When tetragonal mercury selenide (HgSe) (P42/m, No. 84) is calculated with r²SCAN+rVV10, the ΔEf is -0.2 eV/atom. In the lab, HgSe (F-43m) shows a formation enthalpy of -10.4 kcal/mol (298 K).
We ran DFT-r2SCAN on orthorhombic Cu2MnFeS4 (Pmn21, No. 31) and found that its ΔEf is -0.6 eV/atom.
When Heusler TiMnCo2 (Fm-3m, No. 225) is calculated with DFT-r2SCAN, the ΔEf is -0.4 eV/atom.
When Hf2SnO6 (Pbcn) is calculated with DFT-r2SCAN, the ΔEf is -3.1 eV/atom.
We ran DFT-r2SCAN on orthorhombic ZrCoAl2 (Cmcm, No. 63) and found that its ΔEf is -0.5 eV/atom.
We ran DFT-PBEsol on monoclinic CsBaTa2S6 (Cm, No. 8) and found that its ΔEf is -1.4 eV/atom.
We ran DFT-r2SCAN on tetragonal Mg2NiRu3Sn2 (P-4m2, No. 115) and found that its ΔEf is -0.2 eV/atom.
When cubic cobalt(II) oxide (Fm-3m, No. 225) is calculated with PBE+U, the ΔEf is -1.2 eV/atom. As measured, it has a formation enthalpy of -237.9 kJ/mol, or -1.233 eV/atom.
When tetragonal SrCaHgIn7 (P4mm, No. 99) is calculated with DFT-r2SCAN, the ΔEf is -0.4 eV/atom.
We ran DFT-r2SCAN on hexagonal MnRhP (P-62m, No. 189) and found that its ΔEf is -0.7 eV/atom.
We ran DFT-r2SCAN on tetragonal CsCu2AsO4 (I4/mcm, No. 140) and found that its ΔEf is -1.2 eV/atom.
We ran DFT-r2SCAN on hexagonal Pt2Sn3 (P63/mmc, No. 194) and found that its ΔEf is -0.5 eV/atom.
When orthorhombic Li4TiS4 (Fmm2, No. 42) (no spin) is calculated with r²SCAN+rVV10, the ΔEf is -1.5 eV/atom.
We ran HSEsol on monoclinic NaAgCl4 (P21/c, No. 14) and found that its ΔEf is -0.8 eV/atom.
We ran DFT-r2SCAN on tetragonal KRh2P2 (I4/mmm, No. 139) and found that its ΔEf is -0.9 eV/atom.
When rhombohedral ScMgNiSb2 (R3m, No. 160) is calculated with DFT-r2SCAN, the ΔEf is -0.7 eV/atom.